First-principles data

When Br5KMgZn (C2/c, #15) is calculated with r²SCAN+rVV10, the quadrupole coupling size (Mg) is 6.29 MHz, the highest NQR line (Mg) is 1.81 MHz, the field gradient Vzz (Zn) is -1.14 ×10²¹ V/m², the field gradient's asymmetry (Zn) is 0.48, the quadrupole coupling size (Zn) is 3.35 MHz and the highest NQR line (Zn) is 0.965 MHz.

We ran r²SCAN on GaOSbSr (P6_3mc, #186) and found that its quadrupole coupling size (Ga) is 16.7 MHz, its highest NQR line (Ga) is 8.36 MHz, its field gradient Vzz (Sb) is -13.4 ×10²¹ V/m², its field gradient's asymmetry (Sb) is 0.00, its quadrupole coupling size (Sb) is 176 MHz and its highest NQR line (Sb) is 52.9 MHz.

We ran r²SCAN on AlAu6Cu (Cmmm, #65) and found that its quadrupole coupling size (Al) is 6.02 MHz and its highest NQR line (Al) is 1.81 MHz.

When Ba6H8S (R-3, #148) is calculated with r²SCAN, the quadrupole coupling size (S) is 2.06 MHz and the highest NQR line (S) is 1.03 MHz.

We ran r²SCAN on Ba3CaGe2O6 (P-3m1, #164) and found that its quadrupole coupling size (Ge) is 80.5 MHz, its highest NQR line (Ge) is 13.4 MHz, its field gradient Vzz (O) is 5.18 ×10²¹ V/m², its field gradient's asymmetry (O) is 0.32, its quadrupole coupling size (O) is 3.21 MHz and its highest NQR line (O) is 0.944 MHz.

We ran r²SCAN on AlAu3La3Mg2 (Amm2, #38) and found that its quadrupole coupling size (Al) is 1.60 MHz and its highest NQR line (Al) is 0.461 MHz.

We ran r²SCAN+rVV10 on CsLiPaTe4 (P2_1/m, #11) and found that its quadrupole coupling size (Li) is 0.086 MHz and its highest NQR line (Li) is 0.049 MHz.

When Al2Cr3CuS8 (R3m, #160) is calculated with r²SCAN, the quadrupole coupling size (Cr) is 1.58 MHz and the highest NQR line (Cr) is 0.900 MHz.

We ran r²SCAN on Li3CuO2 (Ibam) and found that its quadrupole coupling size (O) is 3.01 MHz and its highest NQR line (O) is 0.898 MHz.

When CoNiPt2 (Pmmm) is calculated with r²SCAN, the quadrupole coupling size (Ni) is 12.2 MHz and the highest NQR line (Ni) is 6.11 MHz.

When CuC4N2H4Cl2 (C2/m, #12) is calculated with r²SCAN+rVV10, the quadrupole coupling size (H) is 0.193 MHz, the highest NQR line (H) is 0.148 MHz, the field gradient Vzz (Cl) is 11.9 ×10²¹ V/m², the field gradient's asymmetry (Cl) is 0.44, the quadrupole coupling size (Cl) is 23.6 MHz and the highest NQR line (Cl) is 12.2 MHz.

We ran r²SCAN+rVV10 on C8H7Cl2NO (P2_1/c, #14) and found that its quadrupole coupling size (N) is 3.75 MHz and its highest NQR line (N) is 3.17 MHz.

We ran r²SCAN+rVV10 on CsEuS2 (R-3m, #166) and found that its quadrupole coupling size (S) is 2.59 MHz and its highest NQR line (S) is 1.30 MHz.

We ran r²SCAN on CaCrOTe2 (C2/m, #12) and found that its quadrupole coupling size (O) is 1.95 MHz and its highest NQR line (O) is 0.585 MHz.

When CuLaSi2 (Cmcm, #63) is calculated with r²SCAN, the quadrupole coupling size (Cu) is 1.96 MHz and the highest NQR line (Cu) is 1.04 MHz.

We ran r²SCAN on Ga2IrLaNi (I-4m2, #119) and found that its quadrupole coupling size (Ni) is 8.38 MHz, its highest NQR line (Ni) is 4.19 MHz, its field gradient Vzz (Ga) is -4.40 ×10²¹ V/m², its field gradient's asymmetry (Ga) is 0.04, its quadrupole coupling size (Ga) is 18.2 MHz and its highest NQR line (Ga) is 9.10 MHz.

When Au3Ba2PdSb4 (P-4m2, #115) is calculated with r²SCAN+rVV10, the quadrupole coupling size (Pd) is 8.59 MHz and the highest NQR line (Pd) is 2.58 MHz.

When HfMg2N6Nb3 (C2/m, #12) is calculated with r²SCAN, the quadrupole coupling size (Hf) is 519 MHz and the highest NQR line (Hf) is 108 MHz.

We ran r²SCAN on Ag4BiSn3Sr2 (P-4m2, #115) and found that its quadrupole coupling size (Bi) is 369 MHz and its highest NQR line (Bi) is 61.6 MHz.

When AsCa2H (P4/nmm, #129) is calculated with r²SCAN, the quadrupole coupling size (H) is 0.0031 MHz and the highest NQR line (H) is 0.0023 MHz.

We ran r²SCAN on SrMg2Zn2Sn2 (R-3m) and found that its quadrupole coupling size (Mg) is 0.678 MHz, its highest NQR line (Mg) is 0.203 MHz, its field gradient Vzz (Zn) is -1.37 ×10²¹ V/m², its field gradient's asymmetry (Zn) is 0.00, its quadrupole coupling size (Zn) is 4.04 MHz and its highest NQR line (Zn) is 1.21 MHz.

We ran r²SCAN on F5KRe (C2/c, #15) and found that its quadrupole coupling size (Re) is 1877 MHz and its highest NQR line (Re) is 554 MHz.

We ran r²SCAN on AlGa2Pd8 (Immm, #71) and found that its quadrupole coupling size (Al) is 2.69 MHz and its highest NQR line (Al) is 0.789 MHz.

When CaMg2O12S3 (P6_3/m, #176) is calculated with r²SCAN, the quadrupole coupling size (Mg) is 0.182 MHz, the highest NQR line (Mg) is 0.055 MHz, the field gradient Vzz (S) is -0.83 ×10²¹ V/m², the field gradient's asymmetry (S) is 0.61, the quadrupole coupling size (S) is 1.40 MHz and the highest NQR line (S) is 0.740 MHz.